Simulation summary

| crystal | system | method | remark | +1/-1 CTL relative to the GaN VBM [eV] |
|---|---|---|---|---|
| V_N–2F complex near the SiO₂/GaN(11̄00) interface | 0.5 angstroms inside the GaN from interface 1 | TASK | one site in one model; its depth differs with its charge; the same calculation in HSE06 missed its lab check | 2.52 |